First-principles data

| Formula | Symmetry | Method | Result |
|---|---|---|---|
| TiNbGeC | P63mc | SG4 | computed bandgap 0.00 eV |
| HfAuAl | P63/mmc | r2SCAN-L | computed bandgap 0.00 eV |
| SrGeS2 | Pm | ωB97X | computed min. direct gap 5.386 eV |
| Y2SbSe | P4/mmm | LDA | density of states within about 0.2 eV of the Fermi energy 0.350 states/eV per atom; mean Fermi velocity ⟨vF⟩ 7.193 10⁵ m/s; Voigt–Reuss–Hill shear modulus 45.32 GPa; modulus of elasticity (Hill average) 114.1 GPa; C11 134.1 GPa; C12 80.40 GPa |